DFT results

With DFT-r2SCAN, we obtain for orthorhombic Tl₂TiO₃ [Pnma, no. 62] a bulk modulus K of 26 GPa.

With DFT-r2SCAN, we obtain for tetragonal ZnInGaTe₄ [I-4, no. 82] a r²SCAN minimum phonon wavenumber (q = 0 optical modes and cell-doubling modes) of 32 cm-1.